We ran r²SCAN+rVV10 on a shorted capacitor of polar (Pca21) Hf0.5Zr0.5O2 (001) between Ta-ended TaN(111) electrodes (8 cation planes thick, ordered alloy, rock-salt TaN strained to fit the film, abrupt single-domain model, polarization counted from cubic fluorite, polarized from bottom to top, with one O vacancy in the outermost layer at the top interface, one per 79 Å², neutral cell) (remark: not checked against measurements; an electrode reconstructed) and found that its vacancy formation energy E_f (O2 reference at 0 K, no correction) is 4.63 eV, its defect-induced Bader electron gain of the bottom electrode's own atoms is 0.00 and its electrons transferred from defect to top-electrode atoms (Bader) is 0.89.

We ran r²SCAN+rVV10 on a shorted capacitor of polar (Pca21) Hf0.5Zr0.5O2 (001) between Ti-ended TiN(111) electrodes (8 cation planes thick, ordered alloy, rock-salt TiN strained to fit the film, abrupt single-domain model, polarization counted from cubic fluorite, polarized from bottom to top, with one O vacancy between cation planes 1 and 2 from the bottom, on a site that is fourfold in the bulk, one per 79 Å², neutral cell) (remark: not checked against measurements; the film became distorted at an interface) and found that its vacancy formation energy E_f (O2 reference at 0 K, no correction) is 6.37 eV, its defect-induced Bader electron gain of the bottom electrode's own atoms is 0.06 and its electrons transferred from defect to top-electrode atoms (Bader) is -0.01.

We ran PBEsol with a finer k-mesh on r²SCAN+rVV10 geometries on a short-circuited Ru(0001)/Hf0.5Zr0.5O2(111)/Ru(0001) capacitor with a polar Pca2_1 film (6 cation planes thick, ordered alloy, hcp Ru strained to fit the film, abrupt single-domain model, polarization counted from cubic fluorite, polarized from bottom to top, with one O vacancy in the outermost layer at the top interface, one per 45 Å², neutral cell) (remark: not checked against measurements) and found that its vacancy formation energy E_f (O2 reference at 0 K, no correction) is 3.77 eV.

We ran PBEsol with a finer k-mesh on r²SCAN+rVV10 geometries on the short-circuited Rh/o-Hf0.5Zr0.5O2/Rh heterostructure (polar Pca2_1 phase, all layers (111)-oriented) (6 cation planes thick, ordered alloy, fcc Rh strained to fit the film, abrupt single-domain model, polarization counted from cubic fluorite, polarized from bottom to top, with one O vacancy just above cation plane 5 from the bottom (by its place in the cubic fluorite), on a site that is threefold in the bulk, one per 45 Å², neutral cell) (remark: not checked against measurements; the defect is spread over several sites) and found that its vacancy formation energy E_f (O2 reference at 0 K, no correction) is 4.60 eV.

We ran LDA on r²SCAN+rVV10 geometries on a short-circuited Mo(110)/Hf0.5Zr0.5O2(001)/Mo(110) capacitor with a polar Pca2_1 film (8 cation planes thick, ordered alloy, bcc Mo strained to fit the film, abrupt single-domain model, polarization counted from cubic fluorite, polarized from bottom to top, with one O vacancy between cation planes 2 and 3 from the bottom, on a site that is fourfold in the bulk, one per 79 Å², neutral cell) (remark: not checked against measurements) and found that its vacancy formation energy E_f (O2 reference at 0 K, no correction) is 6.40 eV.